Computed values

We ran r²SCAN+U on rhombohedral NaZn<sub>3</sub>V<sub>4</sub>O<sub>12</sub> (R-3) and found that its atomic volume is 9.8 Å³/atom.